Simulation summary

r2SCAN gives MgCdHgS3 [Imm2] a hole effective mass mh* harmonically averaged over directions of 0.414 m_0.
rVV10 gives Pt2SSe3 [Cm] a calculated bandgap of 0.00 eV.